Computed values

Within r2SCAN+rVV10, amorphous C42B41N17 at 2.304 g/cm³ (remark: a learned potential made the glass) is found to have a modulus of elasticity of 252 GPa, a mean coordination of 3.34, an avg. bond length of 1.521 Å, a formation energy of -0.0108 eV atom⁻¹ and a pressure P of 1.2 GPa.